{"compound": "AlN", "system": "substitutional oxygen on the nitrogen site paired with substitutional silicon on the aluminum site, charge +1, spin 1/2, about Cs symmetry, nucleus: Al with 4 N at 1.87 to 1.92 Å, 3.02 Å from the atom with the most spin, mean of 2 alike", "method": "HSE06", "remark": "this charge is never the stable one; the isotropic part lacks core polarization", "aluminum-27 A-tensor principal value closest to zero [MHz]": 28.4, "intermediate-magnitude principal value of the ²⁷Al hyperfine tensor [MHz]": 28.5, "aluminum-27 A-tensor principal value with the largest magnitude [MHz]": 33.7}